| Crystal | Symmetry | Case | Method | Result |
|---|---|---|---|---|
| LiY₃Ga | Cmcm | - | DFT-r2SCAN | calculated energy band gap 0.00 eV |
| Fe₈Co₂Si | C2/m | (010) facet | DFT-r2SCAN | γ_surf 2.48 J/m2 |
| Sc₂GaSn₃ | I4₁/amd | - | the Boltzmann equation for a metal (on r²SCAN's electron-phonon coupling, with PBEsol's spin-orbit correction) | electron mean free path λ at 300 K (r2SCAN, with any SOC correction) 6.6 nm; resistivity due to electron-phonon scattering at 300 K 26.81 μΩ cm; 300 K resistivity of 8-nm-wide square nanowires from r2SCAN, corrected for spin-orbit interaction where applicable 34.3 μΩ cm; electron Drude lifetime τ_D at T = 300 K from r2SCAN, with spin–orbit correction if any 9.0 fs; resistivity along the most resistive direction divided by that along the least resistive (r²SCAN, any spin-orbit correction included) 3.07; r2SCAN electron-phonon resistivity at 300 K in the lowest-resistivity direction, including any SOC correction 20.78 μΩ cm |
| BaCoRuP₂ | I-4m2 | - | isotropic Eliashberg theory in r²SCAN | superconducting transition temperature from isotropic Eliashberg theory 0.0 K |